Calculated properties

Calculations on the band of the antisymmetric Si-N stretch of N bonded to Hf and two Si (one mode per cell) at the reacting site after the step N-HfCl2(NH2)* + NH3 → N-HfCl(NH2)2* + HCl (earlier: HfCl4 binds at N-H and loses Cl as HCl, then NH3 replaces the grafted group's Cl with NH2, releasing HCl) on β-Si3N4(0001) surface terminated with 6.0 NH2 and 6.0 NH per nm² (cell area 1.5 nm²) with PBEsol (remark: such values missed their lab check in r2SCAN+rVV10; the product may have lower forms) yield a harmonic wavenumber of 1066 cm-1.
Calculations on vacancy-mediated K diffusion in metallic rhodium (Rh) (Fm-3m, No. 225) (substitutional on the Rh site, paired with V_Rh) with r2SCAN yield a Bader charge of K (at the transition state) of 0.56 e, a magnetic moment of K (at the transition state) of 0 μB, a relaxation volume (at the transition state) of 7.2 Å³ and a shortest K-Rh distance (at the transition state) of 2.66 Å.
Calculations on I in an interstitial position (I_i) in molybdenum (Mo) (Im-3m, No. 229) (at 1 bar I2, assuming no compound formation) with r²SCAN+rVV10 on rescaled r²SCAN geometries (remark: not checked against measurements; the small cell strains the interstitial, raising its energy) yield a log10 of the solubility in I atoms per host atom (100 °C) of -152.3, a log10 of the solubility in I atoms per host atom (400 °C) of -86.3 and a log10 of the solubility in I atoms per host atom (800 °C) of -55.7.
With r²SCAN+rVV10, we obtain for the reaction Si-O + H2 → Si-H + H-O of one molecule with one Si-O bond in amorphous La2Si2O7 (at one 1.63 Å bond picked for a low transition state, with the attacked Si bonded to 4 O, and the leaving O to 1 Si and 2 La at angles of 99° and 124° to the bond, at the transition state) (remark: a learned potential made the glass; other bonds change too; the highest of 2 saddles; a higher saddle may lie on the way) a Bader charge of the attacked Si of 3.20 e, a Bader charge of the leaving O of -1.51 e, a Bader charge of the molecule's attacking H of -0.60 e and a Bader charge of the transferred H of 0.66 e.
Calculations on the Mg-Hf pair (MgGa–HfGa) in beta-gallia (ground-state configuration in each charge state) with HSE06 (remark: the supercell may bias an open shell's anisotropy; not checked against measurements) yield a change in formation energy at a hydrostatic volume change of -1.5% (charge +1, Fermi level at the valence band top) of 200 meV, a change in formation energy at a hydrostatic volume change of +1.5% (charge +1, Fermi level at the valence band top) of -199 meV, a change in formation energy at -2% biaxial strain in the (001) plane (charge +1, Fermi level at the valence band top) of 353 meV, a change in formation energy at +2% biaxial strain in the (001) plane (charge +1, Fermi level at the valence band top) of -267 meV, a change in formation energy at -1% strain under uniaxial stress along [100] (charge +1, Fermi level at the valence band top) of 40 meV and a change in formation energy at +1% strain under uniaxial stress along [100] (charge +1, Fermi level at the valence band top) of -36 meV.
Calculations on a surface Co atom (bonded to 9 Co, and to Cl and Ta of the adsorbate; 0.1 Å above the adsorbate-free surface's top heavy atom; one of 2 alike) beside intact adsorbed TaCl5 on pristine Co(0001) (surface coverage 1.19 nm⁻²) with r²SCAN on r²SCAN+rVV10 geometries yield a Bader charge of Co (ground state) of 0.03 e, a Bader charge of Co (with the core hole, counting its charge) of -0.05 e, a local spin moment of Co (ground state) of 1.70 μB and a local spin moment of Co (with the core hole) of 0.42 μB.
With rev-vdW-DF2, we obtain for the decomposition of CH2C(CH2)N* to CH2CN* + CH2* on the (111) face of NiSi terminated by both nickel and silicon and carrying 2.6 Ni adatoms per square nanometer (surface cell area 1.16 nm²) (remark: this method missed its lab check on clean surfaces' barriers; the barrier may be too low, as DFT didn't follow the whole path) an activation barrier from the adsorbed reactant of 1.55 eV, a reverse activation barrier from the separately adsorbed products of 1.31 eV and an energy of the transition state less that on the clean surface, both relative to the gas of 0.39 eV.
With r2SCAN, we obtain for vacancy-mediated K diffusion in Ti2AlN (P63/mmc, No. 194) (substitutional on the Al site, paired with V_Al) a Bader charge of K (in the lowest state) of 0.45 e, a magnetic moment of K (in the lowest state) of 0 μB, a relaxation volume (in the lowest state) of 11.0 Å³, a shortest K-Ti distance (in the lowest state) of 2.49 Å and a shortest K-Al distance (in the lowest state) of 2.87 Å.
Calculations on tetragonal (P42/nmc) Hf0.5Zr0.5O2 with Ba on 6.25% of the cation sites and compensating vacancies on 3.12% of the O sites (clamped to the polar phase's (001) plane at -2% biaxial strain, in its own lowest orientation, one quasi-random Hf15Zr15Ba2O62 cell) with PBEsol (remark: the same calculation in r2SCAN+rVV10 missed its lab check; the tetragonal cell is distorted, and is tetragonal only on average) yield an energy relative to the polar Pca21 film of -4.3 meV per formula unit.
Calculations on the F-C pair (FS–CS) in 2H-molybdenum(IV) sulfide (2H polytype, at the measured lattice, charge -1, Cs symmetry, local vibrational mode: the highest of 4) with HSE06 yield a harmonic wavenumber of 747 cm-1.
With PBEsol + non-self-consistent spin-orbit coupling on rescaled r²SCAN geometries, we obtain for a freestanding 2-nm-thick (101)-oriented thin film of zirconium trialuminide (Al3Zr) (I4/mmm, No. 139) (D023, 41 atomic planes, Al on top and bottom, termination cut 0.49 Å over the next Al layer, 300 K, j ∥ [1-1-1]) (remark: not checked against measurements) a ballistic conductance per width of 5.67 G₀/nm, a ballistic conductance per cross-sectional area of 0.221 ×10¹⁵ S/m², a ratio to the bulk's ballistic conductance per area of 0.701 and a ratio to the bulk's conductivity (at the same constant relaxation time) of 0.289.
Calculations on the homogeneous gas-phase protolytic reaction between WCl2F3 and HF producing WClF4 and HCl with CCSD(T)//ωB97X-D3(BJ) (remark: the same calculation in ωB97M-V missed its lab check on activation energies; the saddle lies below the separated products; strong spin-orbit coupling is left out; its basis overbinds saddles with such heavy atoms, so the barrier is probably too low) yield an activation enthalpy at 298 K (from separated reactants, doublet path) of -15.5 kJ/mol.